Simulation summary

According to r²SCAN+U, triclinic K2ZnPu3O12 [P-1] has an electron occupation of the 3p subshell per potassium atom of 6.0, a mean energy of the filled potassium 3p states measured from the valence band edge of -12.58 eV, an electron occupation of the 3d subshell per zinc atom of 9.9, a mean energy of the filled zinc 3d states measured from the valence band edge of -4.92 eV, an electron occupation of the 6d subshell per plutonium atom of 1.6 and a mean energy of the filled plutonium 6d states measured from the valence band edge of -3.58 eV. At the r2SCAN level, orthorhombic La3Au5Zn6 [Immm] shows an electron occupation of the 3d subshell per zinc atom of 10 and a centre of gravity of the occupied Zn 3d states with respect to the Fermi energy of -7.50 eV. According to r²SCAN+rVV10, C7H7FN2S [P21/c] has an electron occupation of the 3p subshell per sulfur atom of 4.5, a mean energy of the filled sulfur 3p states measured from the valence band edge of -1.14 eV, an electron occupation of the 2p subshell per fluorine atom of 5.3 and a mean energy of the filled fluorine 2p states measured from the valence band edge of -6.16 eV. At the r²SCAN+rVV10 level, K3CeU2Te6 [C2/m] shows an electron occupation of the 5f subshell per uranium atom of 3.2, a mean energy of the filled uranium 5f states measured from the valence band edge of -0.27 eV, an electron occupation of the 5s subshell per tellurium atom of 1.7, a mean energy of the filled tellurium 5s states measured from the valence band edge of -11.05 eV, an electron occupation of the 5p subshell per tellurium atom of 4.7 and a mean energy of the filled tellurium 5p states measured from the valence band edge of -2.66 eV. According to r²SCAN+rVV10, BaAg2GaTe4 [I-42m] has an electron occupation of the 4d subshell per silver atom of 9.8, a centre of gravity of the occupied Ag 4d states with respect to the Fermi energy of -4.16 eV, an electron occupation of the 5p subshell per barium atom of 6.0, a centre of gravity of the occupied Ba 5p states with respect to the Fermi energy of -13.16 eV, an electron occupation of the 4s subshell per gallium atom of 1.1 and a centre of gravity of the occupied Ga 4s states with respect to the Fermi energy of -7.15 eV. According to r2SCAN, orthorhombic ordered LaIn1.5Ga0.5 [Pmm2] has an electron occupation of the 5p subshell per indium atom of 2.2, a centre of gravity of the occupied In 5p states with respect to the Fermi energy of -2.19 eV, an electron occupation of the 4s subshell per gallium atom of 1.0, a centre of gravity of the occupied Ga 4s states with respect to the Fermi energy of -6.64 eV, an electron occupation of the 4p subshell per gallium atom of 2.3 and a centre of gravity of the occupied Ga 4p states with respect to the Fermi energy of -2.18 eV. At the r²SCAN+rVV10 level, triclinic C12H17NOZn [P-1] shows an electron occupation of the 2p subshell per nitrogen atom of 3.7, a mean energy of the filled nitrogen 2p states measured from the valence band edge of -4.23 eV, an electron occupation of the 1s subshell per hydrogen atom of 0.7, a mean energy of the filled hydrogen 1s states measured from the valence band edge of -5.44 eV, an electron occupation of the 3d subshell per zinc atom of 9.9 and a mean energy of the filled zinc 3d states measured from the valence band edge of -5.27 eV. At the r2SCAN level, rhombohedral LiRhF6 [R-3] shows an electron occupation of the 4d subshell per rhodium atom of 6.3, a mean energy of the filled rhodium 4d states measured from the valence band edge of -4.69 eV, an electron occupation of the 2p subshell per fluorine atom of 5.5 and a mean energy of the filled fluorine 2p states measured from the valence band edge of -3.37 eV. At the r2SCAN level, V3WAl [P-1] shows an electron occupation of the 3d subshell per vanadium atom of 4.0, a centre of gravity of the occupied V 3d states with respect to the Fermi energy of -1.48 eV, an electron occupation of the 5d subshell per tungsten atom of 5.1, a centre of gravity of the occupied W 5d states with respect to the Fermi energy of -2.51 eV, an electron occupation of the 3p subshell per aluminum atom of 2.5 and a centre of gravity of the occupied Al 3p states with respect to the Fermi energy of -3.24 eV. At the r2SCAN level, orthorhombic Tl2SrO4 [Pnma] shows an electron occupation of the 6s subshell per thallium atom of 0.8, a mean energy of the filled thallium 6s states measured from the valence band edge of -5.15 eV, an electron occupation of the 6p subshell per thallium atom of 0.7, a mean energy of the filled thallium 6p states measured from the valence band edge of -2.69 eV, an electron occupation of the 2p subshell per oxygen atom of 5.0 and a mean energy of the filled oxygen 2p states measured from the valence band edge of -1.84 eV. At the r2SCAN level, Nb3Mn8Ir [P3m1] shows an electron occupation of the 4d subshell per niobium atom of 4.4, a centre of gravity of the occupied Nb 4d states with respect to the Fermi energy of -2.17 eV, an electron occupation of the 3d subshell per manganese atom of 5.7, a centre of gravity of the occupied Mn 3d states with respect to the Fermi energy of -2.99 eV, an electron occupation of the 5d subshell per iridium atom of 8.0 and a centre of gravity of the occupied Ir 5d states with respect to the Fermi energy of -3.10 eV. According to r²SCAN+rVV10, triclinic C16H22O10Pb2 [P-1] has an electron occupation of the 2p subshell per carbon atom of 2.6, a mean energy of the filled carbon 2p states measured from the valence band edge of -5.52 eV, an electron occupation of the 2p subshell per oxygen atom of 4.7 and a mean energy of the filled oxygen 2p states measured from the valence band edge of -4.33 eV. At the r2SCAN level, orthorhombic Sc3MoC3 [Cmcm] shows an electron occupation of the 3d subshell per scandium atom of 1.7, an electron occupation of the 4d subshell per molybdenum atom of 5.0, a centre of gravity of the occupied Mo 4d states with respect to the Fermi energy of -3.03 eV, an electron occupation of the 2p subshell per carbon atom of 3.4 and a centre of gravity of the occupied C 2p states with respect to the Fermi energy of -2.71 eV. According to r²SCAN+rVV10, monoclinic Tl2InSe3 [C2/c] has an electron occupation of the 6s subshell per thallium atom of 1.7, a centre of gravity of the occupied Tl 6s states with respect to the Fermi energy of -4.76 eV, an electron occupation of the 6p subshell per thallium atom of 1.2, an electron occupation of the 5s subshell per indium atom of 1.0, a centre of gravity of the occupied In 5s states with respect to the Fermi energy of -5.88 eV and an electron occupation of the 5p subshell per indium atom of 1.6. According to r²SCAN+rVV10, monoclinic YIn3Te6 [P21/m] has an electron occupation of the 4d subshell per yttrium atom of 1.9, an electron occupation of the 5s subshell per indium atom of 1.1, a mean energy of the filled indium 5s states measured from the valence band edge of -5.87 eV, an electron occupation of the 5p subshell per indium atom of 1.7, an electron occupation of the 5s subshell per tellurium atom of 1.7 and a mean energy of the filled tellurium 5s states measured from the valence band edge of -10.96 eV. According to r2SCAN, antiperovskite Sc3InC [Pm-3m] has an electron occupation of the 3d subshell per scandium atom of 1.7, a centre of gravity of the occupied Sc 3d states with respect to the Fermi energy of -1.87 eV, an electron occupation of the 5s subshell per indium atom of 1.2, a centre of gravity of the occupied In 5s states with respect to the Fermi energy of -5.70 eV, an electron occupation of the 5p subshell per indium atom of 2.9 and a centre of gravity of the occupied In 5p states with respect to the Fermi energy of -1.51 eV. According to r2SCAN, tetragonal LaPtAlGe2 [I4mm] has an electron occupation of the 5d subshell per lanthanum atom of 2.1, a centre of gravity of the occupied La 5d states with respect to the Fermi energy of -2.95 eV, an electron occupation of the 4f subshell per lanthanum atom of 0.2, a centre of gravity of the occupied La 4f states with respect to the Fermi energy of -1.77 eV, an electron occupation of the 5d subshell per platinum atom of 8.9 and a centre of gravity of the occupied Pt 5d states with respect to the Fermi energy of -4.15 eV. At the r2SCAN level, Cu4P [I-42m] shows an electron occupation of the 3d subshell per copper atom of 9.7, a centre of gravity of the occupied Cu 3d states with respect to the Fermi energy of -3.71 eV, an electron occupation of the 3p subshell per phosphorus atom of 4.2 and a centre of gravity of the occupied P 3p states with respect to the Fermi energy of -5.57 eV. At the r2SCAN level, tetragonal Hf2MoAl [P4/mmm] shows an electron occupation of the 5d subshell per hafnium atom of 3.0, a centre of gravity of the occupied Hf 5d states with respect to the Fermi energy of -1.89 eV, an electron occupation of the 4d subshell per molybdenum atom of 5.4, a centre of gravity of the occupied Mo 4d states with respect to the Fermi energy of -1.60 eV, an electron occupation of the 3p subshell per aluminum atom of 2.3 and a centre of gravity of the occupied Al 3p states with respect to the Fermi energy of -2.52 eV. At the r2SCAN level, orthorhombic Mg3Pd [Pnma] shows an electron occupation of the 4d subshell per palladium atom of 9.7 and a centre of gravity of the occupied Pd 4d states with respect to the Fermi energy of -3.37 eV. According to r2SCAN, CsNdNb2O7 [Pmc21] has an electron occupation of the 5p subshell per cesium atom of 5.9, a mean energy of the filled cesium 5p states measured from the valence band edge of -6.08 eV, an electron occupation of the 5d subshell per neodymium atom of 1.2, a mean energy of the filled neodymium 5d states measured from the valence band edge of -2.42 eV, an electron occupation of the 4d subshell per niobium atom of 2.5 and a mean energy of the filled niobium 4d states measured from the valence band edge of -3.32 eV. According to r2SCAN, tetragonal SrAg2Al2 [I4/mmm] has an electron occupation of the 4d subshell per silver atom of 9.8, a centre of gravity of the occupied Ag 4d states with respect to the Fermi energy of -5.46 eV, an electron occupation of the 3p subshell per aluminum atom of 2.5 and a centre of gravity of the occupied Al 3p states with respect to the Fermi energy of -2.70 eV. At the r2SCAN level, TiP-type HfAs [P63/mmc] shows an electron occupation of the 5d subshell per hafnium atom of 3.1, an electron occupation of the 4s subshell per arsenic atom of 1.5, a centre of gravity of the occupied As 4s states with respect to the Fermi energy of -12.20 eV, an electron occupation of the 4p subshell per arsenic atom of 3.8 and a centre of gravity of the occupied As 4p states with respect to the Fermi energy of -4.26 eV. At the r2SCAN level, orthorhombic YSc2PtAu2In3 [Amm2] shows an electron occupation of the 4d subshell per yttrium atom of 2.2, a centre of gravity of the occupied Y 4d states with respect to the Fermi energy of -2.55 eV, an electron occupation of the 3d subshell per scandium atom of 1.8, a centre of gravity of the occupied Sc 3d states with respect to the Fermi energy of -1.97 eV, an electron occupation of the 5d subshell per platinum atom of 9.0 and a centre of gravity of the occupied Pt 5d states with respect to the Fermi energy of -3.55 eV. According to r²SCAN+U, triclinic CrV(P2O7)2 [P1] has an electron occupation of the 2p subshell per oxygen atom of 5.0 and a mean energy of the filled oxygen 2p states measured from the valence band edge of -4.03 eV. According to r2SCAN, orthorhombic Mg3Ag4Al4 [Immm] has an electron occupation of the 4d subshell per silver atom of 9.8, a centre of gravity of the occupied Ag 4d states with respect to the Fermi energy of -5.86 eV, an electron occupation of the 3p subshell per aluminum atom of 2.7 and a centre of gravity of the occupied Al 3p states with respect to the Fermi energy of -3.27 eV. According to r²SCAN+rVV10, Ba5Sb2P [C2/c] has an electron occupation of the 3p subshell per phosphorus atom of 5.0 and a centre of gravity of the occupied P 3p states with respect to the Fermi energy of -1.73 eV. At the r²SCAN+rVV10 level, monoclinic Hg2BrF3 [C2/m] shows an electron occupation of the 5d subshell per mercury atom of 9.9, a mean energy of the filled mercury 5d states measured from the valence band edge of -4.36 eV, an electron occupation of the 4p subshell per bromine atom of 5.4, a mean energy of the filled bromine 4p states measured from the valence band edge of -1.50 eV, an electron occupation of the 2p subshell per fluorine atom of 5.7 and a mean energy of the filled fluorine 2p states measured from the valence band edge of -2.64 eV. At the r2SCAN level, hexagonal ZrFe3 [P63/mmc] shows an electron occupation of the 4d subshell per zirconium atom of 3.1, a centre of gravity of the occupied Zr 4d states with respect to the Fermi energy of -2.29 eV, an electron occupation of the 3d subshell per iron atom of 6.8 and a centre of gravity of the occupied Fe 3d states with respect to the Fermi energy of -2.46 eV. According to r2SCAN, orthorhombic Y2NiRh2Si3 [Amm2] has an electron occupation of the 3p subshell per silicon atom of 2.9 and a centre of gravity of the occupied Si 3p states with respect to the Fermi energy of -3.45 eV. At the r2SCAN level, triclinic Mg5Ag4Zn2 [P-1] shows an electron occupation of the 4d subshell per silver atom of 9.9, a centre of gravity of the occupied Ag 4d states with respect to the Fermi energy of -5.50 eV, an electron occupation of the 3d subshell per zinc atom of 10 and a centre of gravity of the occupied Zn 3d states with respect to the Fermi energy of -7.75 eV. According to r2SCAN, tetragonal Sr2Pd4Zn3Al [P-4m2] has an electron occupation of the 4d subshell per palladium atom of 9.6, a centre of gravity of the occupied Pd 4d states with respect to the Fermi energy of -3.22 eV, an electron occupation of the 3d subshell per zinc atom of 10, a centre of gravity of the occupied Zn 3d states with respect to the Fermi energy of -7.33 eV, an electron occupation of the 3p subshell per aluminum atom of 2.4 and a centre of gravity of the occupied Al 3p states with respect to the Fermi energy of -2.87 eV.